DFT (PBE) gives CaN2 (I4/mmm, #139) an average DOS within approximately ±0.2 eV of the Fermi level of 0.459 states/eV per atom and an average Fermi velocity of 5.320 10⁵ m/s.
r2SCAN meta-GGA gives TlBiS2 (P-6m2) an average DOS within approximately ±0.2 eV of the Fermi level of 0.232 states/eV per atom and an average Fermi velocity of 3.386 10⁵ m/s.
r2SCAN+D3(BJ)-ATM+SOC gives AuAlBr4 (R-3m, #166) an average DOS within approximately ±0.2 eV of the Fermi level of 0.904 states/eV per atom.
vdW-DF-cx predicts that PtTe2 (P-3m1, #164) has an average DOS within approximately ±0.2 eV of the Fermi level of 0.434 states/eV per atom.
DFT (PBE) predicts that Heusler TmAu2In (Fm-3m) has an average DOS within approximately ±0.2 eV of the Fermi level of 3.259 states/eV per atom, an average Fermi velocity of 1.231 10⁵ m/s, a degree of spin polarisation around EF of -86.46 % and a highest spin moment of any atom of 1.351 μ_B.
DFT (PBE) gives TaNb3N4 (P-6m2) an average DOS within approximately ±0.2 eV of the Fermi level of 0.088 states/eV per atom.
r2SCAN+rVV10 predicts that CaPb2PSb (P3m1) (on the lattice of CaCd2PSb) has an average DOS within approximately ±0.2 eV of the Fermi level of 0.305 states/eV per atom.
optB88-vdW predicts that AgCu5Sn2 (Pm, #6) (ε_biax = +2% in the (010) plane, all other strains zero) (remark: doubtful) has an average DOS within approximately ±0.2 eV of the Fermi level of 0.285 states/eV per atom.